Simulation summary

r2SCAN run on Li4CdO3 (R-3m) finished: total (electronic + ionic) dielectric constant used for polaron modeling = 10.1, mode-averaged longitudinal polar-optical phonon energy = 71 meV
r2SCAN run on NaGe2N3 (Cmc21) finished: total (electronic + ionic) dielectric constant used for polaron modeling = 9.1, mode-averaged longitudinal polar-optical phonon energy = 82 meV